elementary step CH$_2$* → CH* + H* on I-covered Ir(111) with 5.8 preadsorbed I atoms per nm², periodic surface cell of 1.03 square nanometres by optB88-vdW//rev-vdW-DF2 (remark: the same calculation in rev-vdW-DF2 missed its lab check on clean surfaces' barriers; the saddle is mainly another motion than the bond's breaking) -> reverse activation barrier from the separately adsorbed products 0.75 eV